First-principles data

We ran transition-state theory on rev-vdW-DF2//r2SCAN+rVV10 (no better than guessing on published processes) on the initial uptake of bis(ethylbenzene)molybdenum after the inhibitor aniline (100 Pa; a full layer wherever it stays) on bare Mo(110) vs. amorphous Si3N4 (4.3 nm⁻² NH2, 4.3 nm⁻² NH) (precursor at 10 Pa) (remark: this method missed its lab check on sticking probabilities; first steps on ideal surfaces, not a film's selectivity; one patch of a glass that a learned potential made; the slab has a lower form; this approach missed its lab check on selectivity; uptake on Mo(110) is rough; uptake on Si3N4 is rough) and found that its log10 of the Mo(110)/Si3N4 uptake rate ratio at 150 °C is -7.7, its log10 of the Mo(110)/Si3N4 uptake rate ratio at 250 °C is -6.1 and its log10 of the Mo(110)/Si3N4 uptake rate ratio at 350 °C is -4.9.